Computed values

At the HSE06 ΔSCF on r2SCAN+rVV10 geometries level, a C atom (in C9H23Al2O2; bonded to 3 H and Al; one of 3 alike) of the adsorbed product of the step O-SiMe3* + [AlMe2(OiPr)]2 → O-Al2Me3(OiPr)2* + SiMe4 (earlier: SiMe3(NMe2) binds at O-H and loses NMe2 as HNMe2) on α-cristobalite SiO2(101) with 4.9 Q³ silanols/nm² (coverage 0.61 × 10¹⁴ cm⁻²) (remark: not checked against measurements; the product may have lower forms) shows a core-level C 1s binding-energy shift (relative to C bonded to 3 H and Al in gaseous [AlMe2(OiPr)]2) of 0.03 eV. According to r2SCAN ΔSCF on r2SCAN+rVV10 geometries, a C atom (bonded to 2 H, C and Zn) of intact adsorbed ZnEt2 on hydroxylated monoclinic HfO2 (-111) facet with 2.3 terminal OH and 2.3 μ-OH groups per nm² (coverage 0.76 × 10¹⁴ cm⁻²) (remark: not checked against measurements) has a core-level C 1s binding-energy shift (relative to C bonded to 2 H, C and Zn in gaseous ZnEt2) of -1.10 eV, an initial-state part of the C 1s shift (relative to C bonded to 2 H, C and Zn in gaseous ZnEt2) of 0.22 eV and a final-state (screening) part of the C 1s shift (relative to C bonded to 2 H, C and Zn in gaseous ZnEt2) of -1.32 eV. According to RPBE ΔSCF on r2SCAN+rVV10 geometries, a C atom (bonded to 2 O, and to 3 Ru of the surface) of intact adsorbed CO2 on bare Ru(0001) surface (coverage 0.99 × 10¹⁴ cm⁻²) (remark: not checked against measurements) has a C 1s binding energy shift relative to C bonded to 2 O in gas-phase CO2, with the work function of the adsorbate-free surface added of -6.18 eV. According to PBEsol ΔSCF on r2SCAN+rVV10 geometries, a C atom (bonded to 2 H, O and C) of intact adsorbed EtOH on amorphous Al2O3 with 7.2 F per nm² (coverage 0.90 per nm²) (remark: not checked against measurements; one small patch, and a learned potential made the glass; the surface is metastable, as it has a lower form) has a core-level C 1s binding-energy shift (relative to C bonded to 2 H, O and C in gaseous EtOH) of 1.11 eV.